First-principles data

## defect complex of an oxygen vacancy and an added hydrogen atom near the a-Al2O3/a-InGa3Zn2O8 heterointerface, distance from interface 1 into the amorphous InGa3Zn2O8: 2.6 Å
HISS results
remark: one site in one model; the glass itself may hold the carrier; the passivant doesn't stay bonded at the defect; includes a wider rearrangement of the stack; the same calculation in HSE06 missed its lab check
defect level (+3/+1) above E_V of a-InGa3Zn2O8: 3.23 eV